formula & symmetry & functional & result \\
\hline
Sr$_{3}$InN & Pm$\bar{3}$m & r2SCAN+rVV10 & ε″ (interband, 3 eV) 6.4; ε″ (interband, 5 eV) 5.2 \\
NiPd14Ag & Amm2 & r²SCAN & zz component of the Ni electric-field-gradient tensor in its principal axis system -1.04 ×10²¹ V/m²; asymmetry parameter η of the Ni EFG tensor 0.63; unsigned quadrupole coupling constant (QCC) of Ni 4.08 MHz; frequency of the uppermost Ni NQR line 2.17 MHz; zz component of the Ag electric-field-gradient tensor in its principal axis system 2.58 ×10²¹ V/m²; asymmetry parameter η of the Ag EFG tensor 0.47 \\
Cr4OF11 & P1 & r2SCAN+U & 45 component of the elastic stiffness tensor in Voigt notation 1.9 GPa; 46 component of the elastic stiffness tensor in Voigt notation -2.4 GPa; 56 component of the elastic stiffness tensor in Voigt notation -36.4 GPa \\
InNF & C2/m & r2SCAN+rVV10 & pressure coefficient of the band gap dE_g/dP -214 meV/GPa; computed bandgap volume deformation potential α$_{V}$ 1.63 eV; computed hydrostatic deformation potential of the lowest direct gap (dE/d ln V) 4.96 eV; K 7.6 GPa \\
Na$_{3}$Bi$_{2}$SbTe$_{6}$ & C2/m & r2SCAN+rVV10 & number of electrons in occupied 6s states per Bi atom 2.0; Bi 6s-band center vs. VBM (occupied states) -10.51 eV; number of electrons in occupied 6p states per Bi atom 2.5; number of electrons in occupied 5s states per Sb atom 2.0; Sb 5s-band center vs. VBM (occupied states) -8.29 eV; number of electrons in occupied 5p states per Sb atom 2.6 \\
CaAg11Zn & C2/m & r²SCAN & number of electrons in occupied 4d states per Ag atom 9.9; mean energy of the filled silver 4d states measured from the Fermi level -4.84 eV; number of electrons in occupied 3d states per Zn atom 10; mean energy of the filled zinc 3d states measured from the Fermi level -7.66 eV \\
LaIn2AlSe6 & C2/c & r2SCAN+rVV10 & effective mass m$_{n}$* for electrons 12° away from [101] 0.39 m₀; electron effective mass along b 0.58 m₀; effective mass m$_{n}$* for electrons 22° away from [10$\bar{1}$] 1.1 m₀ \\
YCo$_{4}$In & F$\bar{4}$3m & r²SCAN & unscreened Drude plasma energy 3.68 eV; lowest-energy plasmon 14.30 eV; percentage of solar radiation absorbed by an opaque slab 41 %; daylight transmittance of a 10 nm film 21 %; absorptive part ε$_{2}$ of the interband dielectric function averaged from 800 to 2500 nm 41 \\